Crystal & Method & Work of separation [J/m²] & Shortest distance across [Å] & Contact potential [eV] \\
\hline
cubic Cu(111) grown on hexagonal Hf(0001), lattice match 4 & r²SCAN+rVV10 & 4.00 & 2.58 & 0.460 \\